We ran PBEsol on GeSi3O8 (C2) (+2.4% uniaxial strain along [010]) and found that its longest distance from O to its first shell of neighbours is 1.744 Å and its mean transverse strain is 0.045 %.
When TiWO₅ (Amm2, orthorhombic) is calculated with PBE, the longest distance from O to its first shell of neighbours is 2.030 Å.